DFT results

Within r2SCAN+rVV10, monoclinic AsCuIn2Te2 (space group Cc, no. 9) is found to have a formation energy of -0.33 eV per atom.

hexagonal CoGaTh (space group P-62m, no. 189) was studied in DFT (r2SCAN), where its formation energy equals -0.44 eV per atom.

orthorhombic GeO8Sn3 (space group Immm, no. 71) was studied in hybrid DFT (HSE06), where its formation energy equals -1.65 eV per atom.

Mn2Fe3Ga3 (space group C2/m) was studied in DFT (r2SCAN), where its formation energy equals -0.13 eV per atom.